Calculated properties

formula  space group  theory  remark  result
Be2 Te3 Zn1  #9  r2SCAN  signs depend on the cell's orientation  d$_{31}$ 1.1 pC/N; d$_{32}$ 1.3 pC/N; d$_{33}$ -2.4 pC/N; d$_{35}$ 0.1 pC/N
O8 Rh1 Ru1 Sr2  #1  r²SCAN and HSE06  signs depend on the cell's orientation  d$_{11}$ 8.3 pC/N; d$_{12}$ -7.0 pC/N; d$_{13}$ 0.6 pC/N; d$_{14}$ -7.5 pC/N; d$_{15}$ -3.1 pC/N; d$_{16}$ -0.7 pC/N
Ag1 B1 S2  #4  r2SCAN  signs depend on the cell's orientation  d$_{14}$ -5.3 pC/N; d$_{16}$ -17.1 pC/N; d$_{21}$ -13.0 pC/N; d$_{22}$ 8.3 pC/N; d$_{23}$ -0.9 pC/N; d$_{25}$ -2.9 pC/N
La1 Mn1 Nb1 O6 Sr1  #7  r²SCAN+U and HSE06  signs depend on the cell's orientation  d$_{31}$ 1.4 pC/N; d$_{32}$ 0.0 pC/N; d$_{33}$ -3.0 pC/N; d$_{35}$ -0.3 pC/N